First-principles data

When the band of the rock of CH3 bonded to N (mixed with the antisymmetric deformation of CH3 bonded to N; the highest in wavenumber of 3 such; 4 modes per cell) at the reacting site after the step Ti(NMe2)4 → Ti(NMe2)3* + NMe2* on Ru(0001) (clean) (lateral cell size 1.0 nm²) is calculated with PBEsol (remark: such values missed their lab check in r2SCAN+rVV10; the product may have lower forms), the harmonic vibrational frequency (intensity-weighted average) is 1212 cm⁻¹. We ran TASK on an O-vacancy defect close to the Al$_2$O$_3$-on-GaAs(001) interface (GaAs termination: Ga) (0.1 Å into the amorphous Al2O3 from interface 2, the lower cation-terminated (001) face of GaAs against Al2O3, at a site bonded to 1 Al + 2 Ga) (remark: one site in one model; one charge is only metastable; the same calculation in HSE06 missed its lab check) and found that its E$_t$ − E$_v$ (+1/0), GaAs is -0.36 eV and its E$_t$ − E$_v$ (-1/-2), GaAs is 1.79 eV.